First-principles data

| formula | space group | theory | bulk modulus [GPa] |
|---|---|---|---|
| monoclinic ordered AlAs0.6P0.2Sb0.2 | #8 | r2SCAN | 74 |
| orthorhombic Cu4ZnCoPb2Se8 | #38 | MACE-MPA-0 (machine-learned potential) | 48 |